- wurtzite AlN (P63mc), Ca on Al's site next to Zn on Al's site, charge +1, spin 3/2, about Cs symmetry, nucleus: Al with 4 N at 1.86 to 1.90 Å, 1.9 Å from the atom with the most spin, mean of 2 alike, the higher in isotropic coupling's size of 2 such: HSE06 (remark: a state with opposed spins is lower; the ground state is unsure; the isotropic part lacks core polarization) smallest-magnitude principal component of A(²⁷Al) -8.74 MHz, aluminum-27 A-tensor principal value ranked second by magnitude -9.56 MHz, principal ²⁷Al hyperfine coupling of largest magnitude -9.75 MHz
- θ-aluminium oxide, pair made of a vacancy on the Al sublattice and H at an interstitial site, charge -1, spin 1/2, on the Al site with 4 O at a mean 1.77 Å, about Cs symmetry, nucleus: Al with 4 O at 1.75 to 1.80 Å, 4.32 Å from the atom with the most spin, mean of 2 alike: HSE06 (remark: the isotropic part lacks core polarization) smallest-magnitude principal component of A(²⁷Al) 0.25 MHz, aluminum-27 A-tensor principal value ranked second by magnitude 0.31 MHz, principal ²⁷Al hyperfine coupling of largest magnitude 1.28 MHz